Simulation summary

Calculations on rhombohedral CaSnF6 in R-3 with r2SCAN+U yield a magnetization M of 0.0 μ_B/atom.
Calculations on tetragonal ScNi4P2 in P42/mnm with DFT (LDA) yield a magnetization M of 0.0 μ_B/atom.
With DFT (r2SCAN), we obtain for hexagonal Y4TlInSe2 in P-6m2 a magnetization M of 0.0 μ_B/atom.
With r2SCAN+U, we obtain for orthorhombic VWO4 in Pbcn a magnetization M of 0.5 μ_B/atom.